| Crystal | Space group | Case | Theory | Remark | Result |
|---|---|---|---|---|---|
| CaNi4O8 | R-3m | Se substituting for O (site 1 of 2), 1 in 16 | r2SCAN+rVV10 | - | theoretical HOMO-LUMO gap 0.028 eV |
| Al₅Au₇ | C2/m | Si_{Al} defect (12-fold site), 1/15 substitution | r²SCAN | - | substitution energy E_sub 1.05 eV |
| CoSnGe | F4̄3m | - | r2SCAN+rVV10 | - | theoretical electronic band gap 0.00 eV |
| TlNaO₂ | I4₁/amd | (101) facet, thickness t = 4.3 Å | r²SCAN | - | electron affinity 3.14 eV |
| VTiO₄ | Pmma | (100) facet, thickness t = 3.8 Å | r²SCAN | doubtful: the result may have an error that comes from the set-up or the analysis | maximum atom-resolved spin moment 0.838 μB |
| SnIrRuTi | I4̄m2 | Al_{Sn} defect, 1/8 substitution | r2SCAN+SOC | - | density of states within about 0.4 eV of the Fermi energy 0.352 states/eV per atom |
| zinc diphosphide | Pna2₁ | (010) facet, thickness t = 10.2 Å | r²SCAN | - | work function φ 4.80 eV |
| BiSnGa | I4mm | - | PET-OMat-S (machine-learned potential) | - | C44 1.84 GPa; Poisson's ratio νH in the Hill approximation 0.459; polycrystalline longitudinal elastic wave velocity vl 2.488 km/s; S-wave velocity of the polycrystalline material 0.682 km/s; Debye temperature ΘD from the average sound velocity 77.57 K |
| ordered Ta₀.₅Nb₀.₅N | P3̄m1 | V_{Nb}⁰ defect, 36-atom supercell, referenced to the pure elements | r²SCAN | - | energy of formation 2.69 eV |
| AlLa₃S₆ | R3 | - | r²SCAN | doubtful | directional harmonic mean hole mass ⟨1/mh*⟩⁻¹ 0.949 m₀ |
| MgPtPd4 | Cmmm | (010) surface, 11.6 Å film | GGA-PBEsol | - | surface energy σ 1.85 J m⁻² |
| HfS | I41md | (110) surface, 13.1 Å film | r²SCAN | doubtful: the gap is so narrow that the bands may be crossed or inverted | theoretical electronic band gap 0.13 eV |